DFT results

Mg5Hg2Se7 (R3m)
functional: GGA-PBEsol
formation energy: -0.92 eV/atom

UBi2O6 (P-3m1), +3% biaxial strain in the (0001) plane, other dimensions held
functional: mTASK
electron effective mass m*: 3.60 mₑ

Pt5Cu3 (P4/mmm)
functional: MACE-MPA-0 (machine-learned potential)
elastic stiffness constant C44: 89.85 GPa
Poisson's ratio (Hill): 0.342
longitudinal acoustic velocity (polycrystalline average): 4.148 km/s
transverse sound velocity v_t of the polycrystalline aggregate: 2.031 km/s
elastic Debye temperature θ_D: 279.8 K

tetragonal Rh4Co (I4/m), on the lattice of IrRh4
functional: SevenNet-0 (machine-learned potential)
bulk elastic modulus: 198 GPa